Computed values

Compound  Method  Shortest distance across the interface [Å]  Interface dipole [eV]
fcc Al(110)/tetragonal InGaP2(112) [zincblende (110)]  r²SCAN+rVV10  2.36  -0.60